Calculated properties

HfZrO4 (Pc), N on O's site next to Y on Zr's site, polar orthorhombic phase, Hf and Zr in alternate (001) planes, charge +1, spin 1/2, on the O site with 2 Hf and 1 Zr at a mean 2.11 Å, about C1 symmetry, nucleus: O with 1 N at 1.36 Å, 1 Hf at 2.10 Å and 1 Zr at 2.26 Å, 1.36 Å from the atom with the most spin by PBEsol on HSE06 geometries → isotropic ¹⁷O hyperfine constant A_iso -9.87 MHz, electron–nuclear dipolar coupling constant T for ¹⁷O (A∥ = A_iso + 2T) -40.0 MHz, ¹⁷O NQCC -9.82 MHz, Voronoi spin population of the atom 0.237 electrons
corundum (Al2O3), nickel in an interstitial position, charge +1, spin 1/2, about Ci symmetry, nucleus: O with 4 Al at 1.88 to 2.05 Å and 1 Ni at 2.01 Å, 2.01 Å from the atom with the most spin, mean of 4 alike by r²SCAN on HSE06 geometries (remark: in a test radical the isotropic part was over 25% off the all-electron value) → isotropic ¹⁷O hyperfine constant A_iso -32.6 MHz, electron–nuclear dipolar coupling constant T for ¹⁷O (A∥ = A_iso + 2T) -7.44 MHz
o-HfO2 (Pca21), oxygen-site fluorine next to hafnium-site silicon, charge 0, spin 1/2, on the O site with 3 Hf at a mean 2.10 Å, about C1 symmetry, nucleus: O with 3 Hf at 2.09 to 2.16 Å, 2.51 Å from the atom with the most spin by PBEsol on HSE06 geometries (remark: this charge is never the stable one; the electron may be partly the host's own) → isotropic ¹⁷O hyperfine constant A_iso -33.2 MHz, electron–nuclear dipolar coupling constant T for ¹⁷O (A∥ = A_iso + 2T) -4.59 MHz, ¹⁷O NQCC 1.17 MHz, Voronoi spin population of the atom 0.045 electrons
baddeleyite (ZrO2), oxygen-site chlorine next to zirconium-site yttrium, charge +1, spin 1/2, on the O site with 3 Zr at a mean 2.09 Å, about C1 symmetry, nucleus: O with 3 Zr at 2.21 to 2.30 Å and 1 Cl at 2.37 Å, with the most spin by DD-PBE0 on HSE06 geometries (remark: this charge is never the stable one) → isotropic ¹⁷O hyperfine constant A_iso -45.4 MHz, electron–nuclear dipolar coupling constant T for ¹⁷O (A∥ = A_iso + 2T) -116 MHz, ¹⁷O NQCC -12.6 MHz, Voronoi spin population of the atom 0.749 electrons